Simulation summary

At the RPBE on r²SCAN geometries level, the recoil ejection of SiF3 from the surface of F/Si(100) at a coverage of 13.5 nm⁻² (substrate initially bare with p(2×2) buckled dimers) (kick along the outward normal to the group SiF3 as a whole, which has 1 Si-Si bond to the surface and whose Si lies 1.24 Å below the highest atom, 1.18 nm² cell at 0 K) (remark: the same calculation in r2SCAN missed its lab check on differences between elements' cohesive energies) shows a frozen-geometry removal energy E_rem of neutral SiF3 of 2.25 eV.

According to ωB97M-V with measured sublimation enthalpies and rev-vdW-DF2's formation energy of the solid, the reaction Ru(C6H6)(chd)(g) + 2 SiHCl3(g) → RuSi(s) + 2 C6H6(g) + SiCl4(g) + H2(g) + 2 HCl(g) (chd: 1,3-cyclohexadiene) (remark: this method missed its lab check) has a ΔHr at 298 K of -1.11 eV.